r2SCAN+rVV10 gives the band of the antisymmetric Si-O stretch of O bonded to two Si (one mode per cell) at the reacting site before the step O-SiMe3* + SiH2(NEt2)2 → O-SiH2(NEt2)* + SiMe3(NEt2) (earlier: SiMe3(NMe2) binds at O-H and loses NMe2 as HNMe2) on Q³ α-cristobalite SiO2(101) surface (4.9 SiOH nm⁻²) (simulation cell of 1.6 nm²) (remark: not checked against measurements) a surface-normal component of the infrared intensity per cell of 310 km/mol.